First-principles data

* MgCdSSe in P3m1, #156, -1.5% biaxial strain in the (0001) plane: PBEsol+D3 computed band gap 1.5 eV
* HfZrMoCu in F-43m, #216: r2SCAN (remark: without LO-TO splitting) highest optical phonon frequency at Γ 195 1/cm
* ordered Cd₀.₂₅Zn₀.₇₅Te in P-4m2, #115, +0.8% biaxial strain in the (001) plane: r2SCAN lowest q = 0 optical phonon frequency ν_opt (minus sign if imaginary) 38.59 1/cm, relative permittivity ε_r (electronic contribution, averaged over directions) 7.807, directionally averaged long-wavelength refractive index 2.794
* MgAl₂O₄ in Imma, #74: GAM total energy with respect to the Fd-3m structure 36.29 meV atom⁻¹
* Fr₂AsIBr₄ in I4mm, #107: PBEsol Debye temperature from elastic constants 102.3 K
* Na2YAgI5Br in P1: LDA (remark: doubtful: it includes the strain energy of another functional's geometry) ΔH_f -1.4 eV/atom
* MgO in F-43m: PET-MAD-S 1.6 (machine-learned potential) E − E_rocksalt 147.9 meV atom⁻¹
* Ca₂MgNAs in P4/mmm, #123: PBEsol elastic modulus C44 63.77 GPa, ν_VRH 0.174, polycrystalline longitudinal sound velocity 6.686 km s⁻¹, aggregate shear-wave velocity V_S 4.199 km s⁻¹, Debye temperature from elastic constants 517.4 K